First-principles data

intermetallic TiAgAl₂(110) surface (P4mm, no. 99), film 6.3 angstroms in thickness
functional: MS-B86bl
remark: doubtful: it includes the strain energy of another functional's geometry
surface formation energy: 1.29 J m-2

SrSnTeO₆(112̄0) surface (P312, no. 149), film 8.0 angstroms in thickness
functional: SCAN+rVV10
remark: doubtful: it includes the strain energy of another functional's geometry
surface formation energy: 1.52 J m-2